First-principles data

* unsupported 6-cation-layer slab model of the rutile (P42/mnm) SnO₂ (110) surface, 2×1, bare, 2 Ga for Sn and 1 O vacancy per cell (43 Å²), dopants in the cation layer just beneath the outermost one: one-shot HSE06 on r2SCAN+rVV10 orbitals and geometries (remark: the same calculation in r2SCAN+rVV10 missed its lab check) energy change on moving Ga from the film's middle to the site, negative if favorable 0.044 eV per Ga